Task: estimate the RPBE ΔSCF on r²SCAN+rVV10 geometries result for an N atom (in C2H6N; bonded to 2 C, and to Si of the surface) of reacted Ta(NMe2)5 (split into C8H24N4Ta (on Co and Si) and C2H6N (on Si)) on bare CoSi2(111), ending in a Si-Co-Si trilayer (coverage 0.91 per nm²) (remark: not checked against measurements; other products may be lower).
Answer: core-level N 1s binding-energy shift (relative to N bonded to 2 C and Ta in gaseous Ta(NMe2)5, a mean over 5 such atoms, after adding the adsorbate-free surface's work function) 0.26 eV

Task: estimate the PBE0-D3(BJ)//ωB97X-D3(BJ) result for gaseous Co(OOH)(CO)3.
Answer: energy of the singlet relative to the triplet 26.5 kJ/mol

Q: What does DFT-r2SCAN give for a Pd substitutional on Hf in hafnium nitride (HfN) [Fm-3m]?
A: The Bader charge of Pd is 0.02 e, the magnetic moment of Pd is 0 μB, the relaxation volume is 3.7 Å³, the shortest Pd-N distance is 2.13 Å and the shortest Pd-Hf distance is 2.67 Å.

Q: What does rev-vdW-DF2 + harmonic transition-state theory give for outward diffusion of O at the stepped Ru(10-15) surface (the most weakly bound atom of an adsorbed layer of 4.9 O atoms/nm² (5 per cell), with the others left on the surface, from its most stable site up to 2.15 Å deep to that on the surface) (remark: not checked against measurements)?
A: The log10 of the rate constant in s⁻¹ (200 °C) is 12.2, the log10 of the rate constant in s⁻¹ (300 °C) is 12.3 and the log10 of the rate constant in s⁻¹ (400 °C) is 12.4.

Task: estimate the rev-vdW-DF2 result for the reaction Al(N(CH3)2)2(CH3)* → Al(N(CH3)2)(CH3)* + N(CH3)2* on Al-terminated D023-ZrAl3(110).
Answer: Al-N distance in the transition state (breaking bond) 2.84 Å, magnitude of the transition state's imaginary frequency (rigid slab) 159 cm-1, net Bader charge on the adsorbate in the transition state -1.24 e and zero-point correction to the forward barrier -0.05 eV

Task: estimate the HSE06 on r²SCAN geometries result for a Zn atom (bonded to 5 O; to 4 O without the defect; 3.35 Å from the defect) at interstitial H (charge +1; as a hydroxyl; nearest metals Zn at 2.4 Å, Zn at 2.5 Å, Zn at 2.7 Å, In at 2.8 Å and Zn at 3.0 Å) in amorphous In-Zn oxide (In:Zn = 1:3) (remark: such values missed their lab check; a learned potential made the glass).
Answer: quadrupole coupling C_Q of ⁶⁷Zn -23.8 MHz

Task: estimate the DFT-r2SCAN result for an O atom (bonded to 1 In and 2 Ga; 3.18 Å from the defect) at interstitial H (charge -1; as H on metal; nearest metals In at 1.8 Å, Ga at 1.9 Å, Ga at 2.6 Å, In at 2.7 Å and Ga at 3.2 Å) in amorphous In-Ga mixed oxide with a molar In-to-Ga ratio of 1:2 (remark: not checked against measurements; a learned potential made the glass; usually not the lowest form at this charge; without the cell's charged background, about 0.2 eV higher per unit of positive charge; with the core hole its sign may differ).
Answer: initial-state O 1s binding-energy shift (relative to its element's mean in the defect-free film) -0.30 eV and initial-state O 1s binding-energy shift (relative to the same atom without the defect) -0.07 eV

Q: What does r²SCAN with half a core hole give for an O atom (neighbours Zn at 1.83 Å (which has 4 O), Zn at 1.89 Å (4 O), Zn at 1.95 Å (4 O), Zn at 2.13 Å (5 O)) in amorphous In-Zn mixed oxide with a molar In-to-Zn ratio of 1:2 (quenched sample no. 6, free of defects, convolved with a 1 eV broadening function, energies calibrated on the observed peak of ZnO) (remark: not checked against measurements; a learned potential made the glass)?
A: The peak cross-section of the O K-edge absorption (1st of 4 peaks) is 0.98 Mb, the peak cross-section of the O K-edge absorption (2nd of 4 peaks) is 1.17 Mb, the peak cross-section of the O K-edge absorption (3rd of 4 peaks) is 0.56 Mb and the peak cross-section of the O K-edge absorption (4th of 4 peaks) is 0.58 Mb.

Q: What does r²SCAN+rVV10 give for the reaction HCl(g) → HCl(surface, split or whole) on monolayer H-terminated Si(110) (one H per top Si atom) after adsorbing 3.2 HCl molecules per nm² (simulation cell with a 1.25 nm² cross-section parallel to the surface) (remark: this method missed its lab check on metals; a rebuilt layer, which a real surface needn't reach)?
A: The mean reaction energy (from 2.4 per nm² up to this coverage) is -0.70 eV.

Q: What does r²SCAN ΔSCF on r²SCAN+rVV10 geometries give for a C atom (bonded to 2 H, O and C) of intact adsorbed EtOH on hydroxylated α-Al<sub>2</sub>O<sub>3</sub>(0001) surface with 5.1 terminal and 5.1 bridging OH groups per nm² (adsorption density 0.73 nm⁻²) (remark: a bond of the surface opens)?
A: The core-level C 1s binding energy (from the vacuum level of the adsorbate-free surface, calibrated to one measured line) is 293.33 eV.

Task: estimate the HSE06-D3(BJ)//r²SCAN+rVV10 result for the reaction O-BCl2* + N2H4 → O-BCl(NHNH2)* + HCl (co-reactant's ligand exchange; following O-H* + BCl3 → O-BCl2* + HCl; the grafted B is bonded to one O of the surface) on α-cristobalite SiO2(101) with 4.9 single silanols per nm² (1.63 nm² cell) (remark: the saddle covers only part of the step).
Answer: calculated gap of the thin slab with its surface states (at the transition state) 6.13 eV

Q: What does LAK on r²SCAN geometries give for a Zn atom (bonded to 4 O; 2.44 Å from the defect) at interstitial H (charge +1; as a hydroxyl; nearest metals Zn at 2.2 Å, Zn at 2.4 Å, Zn at 2.4 Å, Zn at 2.7 Å and In at 2.7 Å) in amorphous In-Zn oxide (In:Zn = 1:5) (remark: such values missed their lab check; a learned potential made the glass; includes a lasting rearrangement of the glass)?
A: The quadrupole coupling C_Q of ⁶⁷Zn is -14.7 MHz.

Task: estimate the r²SCAN+rVV10 result for a vacuum-separated ZrO<sub>2</sub> (001) slab containing 6 cation layers and constructed from the monoclinic structure (space group P21/c) (2×1 supercell, non-passivated, 2 Lu_Zr and 1 V_O in each 54 Å² cell, dopants placed in the outermost cation layer) (remark: this method missed its lab check; the doped film is only metastable with the dopants in the middle).
Answer: segregation energy from the film's middle (negative if favorable) -0.407 eV per Lu

Task: estimate the r²SCAN on HSE06 geometries result for Mg on Ga's site next to a vacancy of As in zinc-blende GaAs [F-43m] (charge +1, spin 1/2, about C3v symmetry, nucleus: Ga with 3 As at 2.42 to 2.43 Å, with the most spin, mean of 3 alike) (remark: this charge is never the stable one; not fully relaxed; the isotropic part lacks core polarization; in a test radical the isotropic part was over 25% off the all-electron value).
Answer: isotropic ⁶⁹Ga hyperfine coupling a 66.6 MHz and axial ⁶⁹Ga hyperfine coupling b (A∥ = a + 2b) 31.5 MHz

Task: estimate the DFT-PBEsol result for B diffusion along the Σ17 (530)[001] symmetric tilt grain boundary in bcc W (remark: the same calculation in r2SCAN missed its lab check).
Answer: activation energy including any defect formation (along [001]) 2.77 eV, activation energy including any defect formation (along [3-50]) 2.98 eV, activation energy in the easiest direction minus the bulk's 1.17 eV and activation energy in the easiest direction minus the bulk's, plus the segregation energy -2.69 eV

Task: estimate the RPBE result for threefold-coordinated Si atom bonded to two Si and one O, close to the interface of Hf<sub>0.5</sub>Zr<sub>0.5</sub>O<sub>2</sub>/SiO<sub>2</sub> on Si(001) (0.6 Å into the Si from interface 1, the upper (001) face of Si against SiO2, total charge 0, reaction: Si• + H2 → Si-H + H) (remark: one path at one site in one model; the same calculation in HSE06 missed its lab check).
Answer: reaction energy from separated reactants to separated products 1.26 eV